First-principles data

We ran GGA-PBEsol on ordered Ta₀.₆Nb₀.₄C (C2/m) (+2% equibiaxial strain in (001)) and found that its longest Ta–X distance (X = first-shell neighbor) is 2.257 Å and its lattice strain Δd/d0 of the (001) planes is -1.032 %.

When Ta₂O₅ (Pmmn) (under uniaxial strain of -1.5% in the [001] direction) is calculated with GGA-PBEsol, the longest Ta–X distance (X = first-shell neighbor) is 2.203 Å and the mean strain normal to the load axis is 0.121 %.

When TaRe (Cmmm) is calculated with DFT-LDA, the longest Ta–X distance (X = first-shell neighbor) is 2.748 Å.

We ran GGA-PBEsol on ScTaGa₂As₂ (F222) and found that its longest Ta–X distance (X = first-shell neighbor) is 2.933 Å.

When TiTaNb₂Ru₄ (Amm2) (at 6 GPa) is calculated with r²SCAN, the longest Ta–X distance (X = first-shell neighbor) is 3.275 Å and the ΔV/V0 is -2.276 %.

We ran GGA-PBEsol on KNaTaNbO6 (Pmmm) (-0.8% biaxial strain in the (100) plane) and found that its longest Ta–X distance (X = first-shell neighbor) is 1.989 Å and its lattice strain Δd/d0 of the (100) planes is 0.280 %.

When Ta2NbVO10 (Pm) (+0.75% uniaxial strain along [001]) is calculated with GGA-PBE, the longest Ta–X distance (X = first-shell neighbor) is 2.273 Å and the mean strain normal to the load axis is -0.272 %.

We ran GGA-PBEsol on TaNbO₅ (P2₁/m) (under uniaxial strain of -3.6% in the [010] direction) and found that its longest Ta–X distance (X = first-shell neighbor) is 2.235 Å and its mean strain normal to the load axis is 1.176 %.

When LaTaO₄ (P2/c) (under uniaxial strain of +0.5% in the [001] direction) is calculated with r²SCAN, the longest Ta–X distance (X = first-shell neighbor) is 2.220 Å and the mean strain normal to the load axis is -0.172 %.

When ScTaMo₂ (P2/m) (+1% equibiaxial strain in (001)) is calculated with GGA-PBE, the longest Ta–X distance (X = first-shell neighbor) is 3.296 Å and the lattice strain Δd/d0 of the (001) planes is -1.073 %.

We ran r²SCAN on Ta₆CN₂ (C2/m) (-1.2% equibiaxial strain in (001)) and found that its longest Ta–X distance (X = first-shell neighbor) is 2.185 Å and its lattice strain Δd/d0 of the (001) planes is 1.338 %.

We ran r²SCAN on ZrTa2C3 (P21/m) (+1% uniaxial strain along [001]) and found that its longest Ta–X distance (X = first-shell neighbor) is 2.265 Å and its mean strain normal to the load axis is -0.241 %.

We ran r²SCAN on Ta₂Nb₄AsP₅ (Cm) (under uniaxial strain of +2% in the [010] direction) and found that its longest Ta–X distance (X = first-shell neighbor) is 2.613 Å and its mean strain normal to the load axis is -0.628 %.

When TaW₄ (C2/m) (+2.4% equibiaxial strain in (001)) is calculated with GGA-PBEsol, the longest Ta–X distance (X = first-shell neighbor) is 2.824 Å and the lattice strain Δd/d0 of the (001) planes is -1.939 %.

We ran GGA-PBEsol on TiTaSiGe (Pmmm) and found that its longest Ta–X distance (X = first-shell neighbor) is 2.943 Å.

We ran GGA-PBE on LaYTa2O8 (P2) (+2.4% biaxial strain in the (001) plane) and found that its longest Ta–X distance (X = first-shell neighbor) is 2.232 Å and its lattice strain Δd/d0 of the (001) planes is -1.613 %.